Calculated properties

| Compound | Space group | System | Theory | Remark | Result |
|---|---|---|---|---|---|
| Ruddlesden-Popper Sr$_3$Ti$_2$O$_7$ with 1 Sr replaced by Ca per 2 formula units | - | P1 symmetry, relaxed to zero stress | r2SCAN+rVV10 | not checked against measurements | maximum O displacement from the ideal position 0.23 Å |
| Si(111), with one H on each top Si atom, then modified (H replaced by F: 7.8 per nm²) | - | recoil ejection of SiF from the surface, kick along the outward normal to the group SiF as a whole, which has 3 Si-Si bonds to the surface and whose Si lies 1.61 Å below the highest atom, 1.15 nm² cell at 0 K, one trajectory after a recoil of 7.607 eV | r2SCAN molecular dynamics | - | magnetic moment summed over the atomic spheres of the SiF at 9.45 fs 0.00 μB; magnetic moment summed over the atomic spheres of the SiF at 20.08 fs 0.00 μB; magnetic moment summed over the atomic spheres of the SiF at 33.8 fs 0.20 μB; magnetic moment summed over the atomic spheres of the SiF at 50.38 fs 0.08 μB; magnetic moment summed over the atomic spheres of the SiF at 68.99 fs 0.10 μB; magnetic moment summed over the atomic spheres of the SiF at 91.88 fs 0.17 μB |
| polar orthorhombic (Pca21) ZrO2 with Ti on 12.5% of the cation sites | - | stress-free, one quasi-random Zr28Ti4O64 cell, uniform polarization reversal with oxygen crossing the cation planes, through Pbcm | LDA | the same calculation in r2SCAN+rVV10 missed its lab check; real films switch at far lower fields | intrinsic switching field from the maximum slope of the energy path, forward 12.8 MV/cm; intrinsic coercive field from the maximum slope of the switching path, backward 12.7 MV/cm |
| beta-Si$_3$N$_4$ | - | $\mathrm{Y_{Si}}$, charge +1, spin 1, about Cs symmetry, nucleus: N with 2 Si at 1.78 Å, with the most spin | r2SCAN on HSE06 geometries | in a test radical the isotropic part was over 25% off the all-electron value | isotropic hyperfine parameter A$_{iso}$ of ¹⁴N 53.4 MHz; ¹⁴N dipolar HFCC A$_{dip}$ (A∥ = A$_{iso}$ + 2A_dip) -18.0 MHz |
| [Ga(C$_6$H$_5$O$_7$)(OH)(H$_2$O)$_2$]⁻ anion in water | - | octahedral, singlet, ligand bound by 1 alcohol O and 2 carboxyl O, protonated at carboxyl O; ligand, in any protonation state: citrate | B3LYP-D4/C-PCM with no outer waters | - | harmonic frequency of the highest-energy normal mode 3818 cm^-1 |
| aqueous [Zn(C7H6N2)(OH)(H2O)2]⁺ | - | tetrahedral, singlet, ligand bound by 1 ring N, protonated at ring N; ligand, in any protonation state: benzimidazole | ωB97M-V/SMD//B3LYP-D4 with no outer waters | - | IAO charge on Zn 1.55 e; intrinsic atomic orbital charge on the benzimidazole ligand 0.13 e; average IAO charge per water ligand 0.07 e; IAO fragment charge of the hydroxido ligand -0.82 e; highest IAO charge on any H atom 0.442 e |
| clean C54 TiSi$_2$(001) surface | - | surface Si atom (bonded to Si and 3 Ti, and to N of the adsorbate; level with the adsorbate-free surface's top heavy atom; one of 2 alike) beside intact adsorbed NO, adsorbate coverage of 0.64 per nm² | RPBE ΔSCF on r2SCAN+rVV10 geometries | its lab check passed, but had no case like this; the thin slab distorts; the surface is metastable, as it has a lower form; at best metastable, as a reacted form is lower | Si 2p3/2 binding energy (referenced to the Fermi level, calibrated to one measured line) 99.75 eV; Si 2p3/2 relative binding energy (substrate line set to zero) 0.67 eV |
| LaPt$_2$B | P6$_2$22 | r²SCAN geometry | PBEsol + Boltzmann transport with a constant mean free path | the same calculation in r2SCAN missed its lab check; a component's sign depends on the scattering that is assumed | ordinary R$_H$ (B ∥ a, B → 0, 295 K) 0.584 ×10⁻¹⁰ m³/C; normal Hall coefficient at 295 K in a weak magnetic field parallel to c (negative for n-type conduction) -20.4 ×10⁻¹⁰ m³/C; ordinary R$_H$ at 295 K (low-field limit, directional average, negative if electron-like) -6.40 ×10⁻¹⁰ m³/C |
| P-for-Si substitution at the Si-terminated CoSi$_2$(111)/Ta-terminated TaN(0001) (WC-type) CSL interface | - | A = 0.86 nm² per solute, coincidence lattice of 7:12 surface meshes, azimuthal rotation 10.9°, TaN strained by -2.2% and -2.2% | PBEsol | not checked against measurements; an idealized interface, with no sites tried inside the TaN | energy of the solute at its most stable segregation site minus that on a substitutional site in bulk CoSi$_2$ -0.56 eV |
| a bilayer of MoSSe (Se-Mo-S from the bottom) on MoSSe (S-Mo-Se from the bottom) sliding from AbA BaB to AbA CbC stacking | - | sites lettered from the bottom, anions in capitals | LDA | not checked against measurements | lattice constant (fixed at the monolayer value) 3.182 Å; energy barrier for sliding out of AbA BaB stacking 41.38 meV per unit cell; sliding energy barrier per unit area from AbA BaB stacking 4.721 meV/Å^2; sliding energy barrier from AbA CbC stacking 0.94 meV per unit cell; max. interlayer shear stress (initial stacking AbA BaB) 915 MPa |
| the gas-phase reaction [ZnMe(vinyl)]2 → 2 ZnMe(vinyl) | - | - | r2SCAN-D4//PBE0-D3(BJ) | not checked against measurements; the dimer is a loose pair | dissociation enthalpy at 298 K 34.3 kJ/mol |
| In-Ga-Zn oxide (amorphous, 2:1:1 metal atomic ratio) | - | O atom (neighbours Ga at 2.03 Å (which has 5 O), In at 2.03 Å (4 O), In at 2.14 Å (5 O), In at 2.39 Å (7 O); 2.75 Å from the defect) at an O vacancy (charge +2; the missing O was bonded to 3 In and 1 Zn; nearest metals In at 2.4 Å, Zn at 2.5 Å, In at 2.6 Å, In at 2.6 Å and In at 3.4 Å) | r2SCAN ΔSCF | not checked against measurements; a learned potential made the glass; without the cell's charged background, about 0.2 eV higher per unit of positive charge | O 1s XPS binding energy shift vs. the mean over O atoms in the defect-free film 0.40 eV |
| amorphous form of InGaZnO$_4$ | - | In atom (bonded to 6 O; 3.92 Å from the defect) at an O vacancy holding two H (charge 0; as two H on metals; the missing O was bonded to 1 Ga and 2 Zn; nearest metals Zn at 1.5 Å, Zn at 2.7 Å, Zn at 2.8 Å, Zn at 3.5 Å and Ga at 3.5 Å) | r²SCAN | such values missed their lab check, which had only other elements; a learned potential made the glass; the structure isn't a minimum in HSE06; includes a lasting rearrangement of the glass | indium-115 quadrupolar coupling C_Q 264 MHz; η$_Q$ 0.54 |
| gas-phase reaction SnH3(tBu) → SnH2 + isobutane | - | - | CCSD(T)//PBE0-D3(BJ) | not checked against measurements | heat of reaction at 298 K (ΔH, negative if exothermic) 48.0 kJ/mol |
| bare monoclinic HfO2(-111) | - | F atom (bonded to W, and to Hf of the surface; one of 2 alike) of intact adsorbed WF6, coverage 0.76 per nm² | PBEsol ΔSCF on r2SCAN+rVV10 geometries | its lab check passed, but had no case like this; at best metastable, as a reacted form is lower | F 1s core ionization energy (relative to the vacuum level of the surface with no adsorbate, calibrated using one experimental peak) 690.22 eV |
| B- and P-doped silica glass with B:P:Si = 3:2:14 (simulated as Si$_{28}$B$_6$P$_4$O$_{75}$) | - | one Ar atom, deepest energy well in a single cell, centered 3.1 Å from the closest atom of the undisturbed matrix, with a closest contact of 3.19 Å between Ar and O | r2SCAN+rVV10 | not checked against measurements; the glass is a bond-switching model | insertion energy (from the gas phase, negative when bound) -0.26 eV; zero-point vibrational energy (ZPVE) correction to the solution energy 0.01 eV |